Calculated properties

ordered Mg0.5Zn0.5O (space group P3m1, No. 156), neutral vacant zinc site, 36-atom supercell, elemental reference states; PBEsol; E_f 5.77 eV
Co2AuCuSn4 (space group P-3m1, No. 164), (11-20) surface plane, 10.1 Å thick film; r²SCAN; average nearest-neighbor distance 2.551 angstrom; height difference between the highest and lowest nuclei in the film 8.165 angstrom; min. internuclear distance 2.489 angstrom
MnRhPtAl (space group F-43m, No. 216); r²SCAN (remark: doubtful: the cell is unstable against strain in DFT); polycrystalline shear modulus in the Voigt-Reuss-Hill approximation 70.84 GPa; E_VRH 189.8 GPa; elastic tensor component C11 243.0 GPa; elastic tensor component C12 174.3 GPa; elastic tensor component C44 114.5 GPa; isotropic Poisson ratio (VRH) 0.340
Ca5Au4Ge (space group P4/mmm, No. 123); PET-OMat-S (machine-learned potential); heat of formation -0.74 eV atom⁻¹
UCuSb2 (space group P4/nmm, No. 129), (101) surface plane, 7.8 Å thick film; LDA; electronic density of states near the Fermi level (within about 0.2 eV) 2.651 states/eV per atom; spin polarization around the Fermi energy 78.57 %; maximum site-projected spin moment 2.225 Bohr magnetons
ordered FeSi0.75Ge0.25 (space group Im-3m, No. 229); rMS-RPBEl; FeSi–FeGe mixing energy (Pm-3m endmembers as reference) 31.38 meV/atom
Co8NiB2Si4 (space group I-42m, No. 121), neutral nickel-on-cobalt antisite, 30-atom supercell, elemental reference states; PBEsol; E_f -0.03 eV
SrMg9Y2 (space group R-3m, No. 166), neutral vacant strontium site, 48-atom supercell, elemental reference states; LDA (remark: doubtful: it includes the strain energy of another functional's geometry); E_f 2.58 eV
BaScCuSe3 (space group P21/m); PET-OMat-S+D3(BJ) (machine-learned potential); polycrystalline shear modulus in the Voigt-Reuss-Hill approximation 31.89 GPa; E_VRH 79.54 GPa; isotropic Poisson ratio (VRH) 0.247; polycrystalline longitudinal sound velocity 4.156 km s⁻¹; transverse acoustic velocity vT in polycrystalline form 2.409 km s⁻¹; Debye temperature from elastic wave velocities 274.8 K
Ti2PtCuAl2 (space group P-6m2, No. 187); MS-B86bl; electronic density of states near the Fermi level (within about 0.2 eV) 0.826 states/eV per atom
RbK2P (space group Fm-3m, No. 225), (110) surface plane, 8.4 Å thick film; r²SCAN; γ_surf 0.35 J m⁻²
PtAlO4 (space group I4_1md, No. 109), fluorine dopant on an oxygen site (next to 2 Al and 1 Pt), site fraction 1/16; N12 (remark: doubtful: it includes the strain energy of another functional's geometry); substitution energy E_sub -1.78 eV
LiCrGe2O6 (space group C2/c, No. 15), (001) surface plane, 10.2 Å thick film; BEEF-vdW; magnetic moment per atom 0.30 μ_B/atom
MgSnCoF6 (space group P312, No. 149), (11-20) surface plane, 8.0 Å thick film; HSE06; theoretical bandgap 4.76 eV
Hf3Zr2Ti2N7 (space group C2/m); PBEsol+DMFT; maximum dynamically screened moment of a d shell in the paramagnetic state 0.168 Bohr magnetons; largest instantaneous d-shell moment m_inst 1.448 Bohr magnetons
delta-YH2; MACE-MPA-0 (machine-learned potential); bulk modulus K 94 GPa [measured: bulk modulus 86.4 GPa]